| compound | symmetry | system | method | remark | result |
|---|---|---|---|---|---|
| Ti3GeO8 | C222 | native titanium interstitial (Ti_{i}) | r2SCAN with HSE06 band edges | further charges may be stable | unpaired electron count at charge +4 0.00; unpaired electron count at charge +3 1; unpaired electron count at charge +2 0.00 |
| Y5Ge3 | P63/mcm | dilute Ca impurity | DFT (r2SCAN) | it replaces Y; with a chemical potential of -0.33 eV for the replaced atom | solution energy referenced to the solute's elemental chemical potential -0.03 eV |
| Mg2PtSi | P63/mmc | (10-10) slab, outermost layer a half layer of Si, subsurface Mg2Pt | DFT (r2SCAN) | - | work function φ 4.24 eV |
| Ga4SiO8 | C2/m | oxygen vacancy (VO), 4i site at (0.35, 0, 0.54) | r2SCAN with HSE06 band edges | further charges may be stable | zero-phonon line for hole capture in charge state 0 2.38 eV; Franck-Condon shift dFC for capture of a hole by a center of charge 0 1.20 eV; average phonon energy for hole capture in charge state 0 49 meV; lower bound on the Huang–Rhys factor S for hole capture in charge state 0 24.7; classical nonradiative hole-trapping barrier (defect charge 0 before capture) 0.29 eV; free-to-bound emission peak (radiative hole capture, initial q = 0) 1.18 eV |
| LaAgTiO4 | P4/nmm | (101) surface, ending in O over La, from the bulk band edges | hybrid DFT (HSE06) | - | conduction band minimum below the vacuum level 3.25 eV |
| CaBiO3 | P21/c | (10-1) slab, outermost layer O, subsurface O and O | DFT (r2SCAN) | - | surface formation energy 0.82 J/m² |
| Ge3TeSe2 | P3m1 | As on Ge's site, site 1b at 1/3 2/3 0.32 | hybrid DFT (HSE06) | - | (+/0) CTL above the VBM 0.69 eV; (+/0) CTL below the CBM 0.00 eV |
| Sr3Cu2O5 | Immm | (110) surface, ending in Sr3Cu2O3 over 2 O, from the bulk band edges | hybrid DFT (HSE06) | - | E_vac − E_VBM 4.54 eV |
| MgCo2Si | P4/mmm | (100) surface, ending in half a plane of Co over MgSi | DFT (r2SCAN) | - | work function φ 4.17 eV |
| luzonite-type InGa3P4 | P-43m | P vacancy | hybrid DFT (HSE06) | further charges may be stable | (-/3-) CTL above the VBM 1.75 eV; (-/3-) CTL below the CBM 0.30 eV |
| manganese bismuth selenide (Bi2MnSe4) | C2/m | (101) slab, outermost layer Se, subsurface Se and Se | r2SCAN+rVV10 | - | surface formation energy 0.50 J/m² |
| B1 magnesium oxide | - | - | DFT (r2SCAN) | - | minimum magnesium–oxygen bond distance d_min 2.10 angstrom |
| AlAs | - | Sb migration by the interstitial mechanism, zinc-blende, charge -1 | hybrid DFT (HSE06) | In r2SCAN a form with the displaced host atom further from the guest, or the host further rearranged, lies up to 0.6 eV below the lowest compact form | migration energy for three-dimensional diffusion 0.74 eV |
| wurtzite gallium nitride | P63mc | complex formed by nitrogen-site fluorine and nitrogen-site fluorine (FN–FN) | DFT (r2SCAN) | - | energy of the lowest-lying structure found with net charge +4 and pair distance 4.5 Å, referenced to the closest pair -0.56 eV |
| CrFe6Ge | P4/mmm | (001) slab, outermost layer FeGe, subsurface 2 Fe | DFT (r2SCAN) | - | work function φ 3.98 eV |
| B2 HfRh | - | (100) slab, outermost layer a half layer of Rh, subsurface Hf | DFT (r2SCAN) | - | tensile surface stress τ averaged over in-plane directions 1.7 N/m |